* Ca2Yb(BO3)2 (#12): r2SCAN resistivity times mean free path along worst axis 306 ×10⁻¹⁶ Ω m²
* TaRhCu (#44): r2SCAN resistivity times mean free path along worst axis 21.2 ×10⁻¹⁶ Ω m²
* La6As3TeSe2 (C2/m): r2SCAN+rVV10 resistivity times mean free path along worst axis 24.3 ×10⁻¹⁶ Ω m²
* Ga5Al2 (#15): r2SCAN resistivity times mean free path along worst axis 10.6 ×10⁻¹⁶ Ω m²
* TiRhPdZn (#119): r2SCAN resistivity times mean free path along worst axis 54.3 ×10⁻¹⁶ Ω m²
* Sc6ZrIn5 (#71): r2SCAN resistivity times mean free path along worst axis 42.0 ×10⁻¹⁶ Ω m², spin polarisation of current -11 %
* Ta4FeRh (P4/mcc): r2SCAN resistivity times mean free path along worst axis 20.5 ×10⁻¹⁶ Ω m², spin polarisation of current 19 %
* Ba2Ni4CuSi4 (C2/m): r2SCAN resistivity times mean free path along worst axis 38.2 ×10⁻¹⁶ Ω m²
* LaHfPt (#129): r2SCAN resistivity times mean free path along worst axis 16.2 ×10⁻¹⁶ Ω m²
* La5NiGa2 (Pbam): r2SCAN resistivity times mean free path along worst axis 41.7 ×10⁻¹⁶ Ω m²
* SmZnSn (P63/mmc): r2SCAN resistivity times mean free path along worst axis 99.0 ×10⁻¹⁶ Ω m²
* Sr3Pt7Sn2 (#166): r2SCAN resistivity times mean free path along worst axis 41.1 ×10⁻¹⁶ Ω m²